First-principles data

With HSE06-D3(BJ)//r2SCAN+rVV10, we obtain for the reaction O-[C3H9Si]* + AlCl3 → O-AlCl2* + [C3H9Si]Cl at a full inhibitor layer of (dimethylamino)trimethylsilane (bound by SiMe3(NMe2) + H* → SiC3H9* + C2H7N; 2.8 per nm²) on amorphous SiO$_{2}$ with 4.1 OH per 100 Å² of surface (1.45 nm² cell) (remark: not checked against measurements; one patch of a glass that a learned potential made; the slab has a lower form) a ΔE‡ relative to the separated reactants of 0.28 eV, an E$_{a}$ from the adsorbed state of 1.24 eV, a ΔE$_{r}$ for forming the adsorbed products from the non-interacting reactants of -0.48 eV and an E(separated products) − E(separated reactants) of -0.03 eV.